DFT results

CsAuH₃ [I4/mmm], barium substituting for cesium, 1 in 6
functional: HSE06
calculated largest energy gap near the Fermi level: 2.620 eV
calculated HOMO-LUMO energy gap ΔE_HL: 0.000 eV

Sr2FeAlO6 [P4/mmm], neutral Sr vacancy, 40-atom cell
functional: TM
remark: doubtful
total spin magnetic moment of the cell: 15.2 μ_B

Ni3Ti-type TiPt₃, antimony substituting for platinum (site 1 of 2), 1 in 24
functional: MS0
remark: doubtful: it includes the strain energy of another functional's geometry
substitution energy E_sub: 2.1 eV

Mg₂TiSn [P4/mmm], neutral nitrogen interstitial, 32-atom cell
functional: r²SCAN
density of states within about 0.4 eV of the Fermi energy: 0.635 states/eV per atom

Sn₆Si₅C [Cm], phosphorus substituting for silicon (site 5 of 5), 1 in 15
functional: PBEsol
density of states within about 0.4 eV of the Fermi energy: 0.201 states/eV per atom

(10-10) Mg₃Pd₄Al₂ surface [P-3m1], 11.3 Å film
functional: r2SCAN+rVV10
calculated energy gap: 0.0 eV

(110) Mg₂Pd₂In₃ surface [C2/m], 7.8 Å film
functional: SevenNet-l3i5 (machine-learned potential)
remark: doubtful: the cells may differ in a second way, such as a distortion that only some of them made, so their differences needn't come from the stated change
E_surf: 0.5 J/m^2

BaAuZn₂Ge [I4mm], neutral zinc on the germanium site, 25-atom cell
functional: HSE06
density of states within about 0.4 eV of the Fermi energy: 0.321 states/eV per atom